Simulation summary

With r2SCAN on r2SCAN+rVV10 geometries, we obtain for a C atom (bonded to H, N and 2 C; one of 2 alike) of intact adsorbed SiH3(NiPr2) on bare Cu(111) slab (adsorbed at an areal density of 1.14/nm²) (remark: at best metastable, as a reacted form is lower) a Bader charge of C (ground state) of 0.41 e. Calculations on GaN with 16.7% cation-site Lu doping in the layered-hexagonal (h-BN-type) phase, layers held planar (film constrained in plane to the (0001) net of the wurtzite phase, equibiaxial strain 0%, alloy modeled by one Ga<sub>40</sub>Lu<sub>8</sub>N<sub>48</sub> SQS) with LDA (remark: the same calculation in HSE06 missed its lab check) yield a calculated band gap (counting any defect levels) of 1.9 eV. Calculations on the gas-phase reaction HN(CH3)2 + cyclo[CH2SiH2CH2SiH2] → CH3N(CH3)SiH2CH2SiH2CH3 (second reactant: a molecular model of a carbosilane ring of two Si; surface modeled: a low-k organosilicate) with transition-state theory with Eckart tunneling on CCSD(T)//ωB97X-D3(BJ) (remark: not checked against measurements) yield a log10 of the rate constant in cm³ molecule⁻¹ s⁻¹ (100 °C, high-pressure limit) of -28.6, a log10 of the rate constant in cm³ molecule⁻¹ s⁻¹ (200 °C, high-pressure limit) of -25.6, a log10 of the rate constant in cm³ molecule⁻¹ s⁻¹ (300 °C, high-pressure limit) of -23.7 and a log10 of the rate constant in cm³ molecule⁻¹ s⁻¹ (400 °C, high-pressure limit) of -22.3. With PBEsol, we obtain for carbon atoms randomly occupying silicon lattice sites in orthorhombic nickel monosilicide (Pnma) (3.1 defects per 100 lattice sites, i.e. 6% of the Si sublattice) a typical distance from C to the nearest C of 4.64 Å, a typical distance from C to the nearest Si of 2.78 Å, a typical distance from C to the nearest Ni of 1.94 Å, a typical distance from Si to the nearest Si of 2.62 Å, a typical distance from Si to the nearest Ni of 2.27 Å and a typical distance from Ni to the nearest Ni of 2.62 Å. With rev-vdW-DF2//r2SCAN+rVV10, we obtain for the reaction AlBr2* + F* → Al vacancy + AlFBr2(g) at a top Al atom (originally bonded to 4 F and 2 O) on amorphous AlOF (in a rebuilt form of the surface, 1.39 nm² cell) (remark: not checked against measurements; a state may be metastable; one site of one small amorphous model) a desorption energy of the etch product of 4.36 eV. With ωB97M-V//ωB97X-D3(BJ), we obtain for the gas-phase abstraction Rh(acac)3 + OH → Rh(CH3C(O)CHC(CH2)O)(acac)2 + H2O (acac: acetylacetonate) a Eckart tunneling factor at the highest transition state (100 °C) of 1, a Eckart tunneling factor at the highest transition state (200 °C) of 1, a Eckart tunneling factor at the highest transition state (300 °C) of 1 and a Eckart tunneling factor at the highest transition state (400 °C) of 1. With PBE0-D3(BJ) on r2SCAN+rVV10 geometries, we obtain for the reaction Si-O + HF → Si-F + H-O of one molecule with one Si-O bond in Si<sub>4</sub>O<sub>5</sub>N<sub>2</sub> in the amorphous state (scissile bond 1.65 Å, one site picked for low product energy, Si reaction center bound to 2 O and 2 N, departing O bound to 2 Si at 91° from the scissile bond) (remark: not checked against measurements; a learned potential made the glass) an energy of the molecule beside the bond before it reacts (relative to the free gas and the empty glass) of -0.02 eV. With harmonic transition-state theory on r2SCAN+rVV10//rev-vdW-DF2, we obtain for SiF2I2(ads) → SiFI2(ads) + F(ads) on Si-terminated PtSi(011) (axes b < a < c) (remark: the same calculation in rev-vdW-DF2 missed its lab check on barriers; a lower path, on which other bonds change too, may exist; further bonds break past the saddle) a log10 of the forward rate constant in s⁻¹ (200 °C) of 5.1, a log10 of the forward rate constant in s⁻¹ (300 °C) of 6.4, a log10 of the forward rate constant in s⁻¹ (400 °C) of 7.4, a log10 of the backward rate constant in s⁻¹ (300 °C, per site at unit coverages) of -7.1 and a log10 of the reaction probability per collision from the gas (300 °C) of -6.2. Calculations on inward transport of atomic hydrogen at the silicon-terminated (111) facet of TiSi<sub>2</sub> in the C54 structure (axes a < b < c, 1.5 H atoms/nm², from its most stable site on the surface to that up to 2.15 Å deep) with rev-vdW-DF2 (remark: not checked against measurements; the clean surface is partly reconstructed) yield an overall barrier (without zero-point energy) of 0.71 eV, a zero-point correction to the barrier of -0.01 eV and a rate prefactor (300 °C) of 8.2e+12 s⁻¹. With PBE0-D3(BJ)/SMD//B3LYP-D4, we obtain for Si–N bond cleavage by H2O, aided by H<sub>2</sub>PO<sub>4</sub>⁻(aq), in the Si(NH<sub>2</sub>)<sub>3</sub>-NHSiH<sub>3</sub> cluster model of silicon nitride (3 extra explicit H2O, [etchant] = 1 M, associative pathway) (remark: this method missed its lab check; the change with temperature is unreliable; another path, with a much lower barrier, may be taken instead; ωB97M-V's Si-N barriers are far below those from measured etch rates) a log10 of the Eyring rate per bond in s⁻¹ (80 °C, 1 mol/L of etchant) of 6.9 and a log10 of the Eyring rate per bond in s⁻¹ (160 °C, 1 mol/L of etchant) of 6.3. With harmonic transition-state theory on r2SCAN+rVV10//rev-vdW-DF2, we obtain for the reaction Sc(Me-amd)(Cp)* → Sc(Me-amd)* + (Cp)* on Al/Sc-terminated Al3Sc(111) (Me-amd: N,N'-dimethylacetamidinate) (remark: the same calculation in rev-vdW-DF2 missed its lab check on barriers; DFT didn't follow the whole path) a log10 of the forward rate constant in s⁻¹ (200 °C) of -3.2, a log10 of the forward rate constant in s⁻¹ (300 °C) of -0.3, a log10 of the forward rate constant in s⁻¹ (400 °C) of 1.7 and a log10 of the backward rate constant in s⁻¹ (300 °C, per site at unit coverages) of 6.1. With LAK on r2SCAN geometries, we obtain for an In atom (bonded to 5 O; to 6 O without the defect; 2.41 Å from the defect) at an O vacancy (charge 0; the missing O was bonded to 3 In and 1 Ga; nearest metals In at 1.7 Å, Ga at 1.8 Å, In at 2.4 Å, In at 2.6 Å and Zn at 3.3 Å) in amorphous InGaZnO4 of low density (5.53 g/cm³) (remark: such values missed their lab check, which had only other elements; a learned potential made the glass) a quadrupole coupling C_Q of ¹¹⁵In of -198 MHz. Calculations on CH<sub>2</sub>F<sub>2</sub> adsorbed on hydroxylated m-ZrO<sub>2</sub>(-111), 4.5 bridging OH nm⁻² (molecular adsorption, coverage 0.75 nm⁻²) with ωB97M-V//r2SCAN+rVV10 (remark: not checked against measurements) yield an adsorption energy (negative if bound) of -0.68 eV. With ωB97M-V//r2SCAN+rVV10, we obtain for PCl3 adsorbed on amorphous Si3N4 with 4.3 NH2 and 4.3 NH per nm² (1.16 nm² cell) (remark: not checked against measurements; one patch of a glass that a learned potential made; the adsorbed molecule has a nearly broken bond; the slab has a lower form) a molecular adsorption energy (negative if bound) of -0.88 eV. Calculations on the gas-phase dissociative ionization e⁻ + Ga(O)Me → GaO + CH3⁺ + 2 e⁻ with r2SCAN-D4//ωB97X-D3(BJ) (remark: not checked against measurements) yield a thermochemical threshold energy at 0 K of 12.88 eV. With r2SCAN+rVV10, we obtain for a free-standing (101) film of 5 cation layers cut from tetragonal (P42/nmc) Hf0.5Zr0.5O2 (indexed on a 3.6 × 3.6 × 5.2 Å cell, Hf and Zr in alternate planes, with 3 H2O taken up on each face per 45 Å² cell) (remark: not checked against measurements; it may have no barrier to the lower form; only metastable) a polar displacement of the cations relative to the anions in the film's middle (in-plane magnitude) of 0.028 Å and a polar displacement of the cations relative to the anions in the film's middle (out-of-plane magnitude) of 0.003 Å.